DFT results

compound  symmetry  case  theory  work function [eV]
Ni₂AgAl₃  P3m1, #156  (112̄0) slab, film 8.3 angstroms in thickness  HSE06  4.20